Within DFT-LDA, Fe2TeS6 (space group #136) (at 10 gigapascals) is found to have a density of states within about 0.4 eV of the Fermi energy of 0.713 states/eV per atom, a degree of spin polarisation around E_F of -7.28 % and a largest single-site spin moment (m_max) of 1.000 μB. Within r²SCAN, CuInSn (space group #131) is found to have a density of states within about 0.4 eV of the Fermi energy of 0.319 states/eV per atom.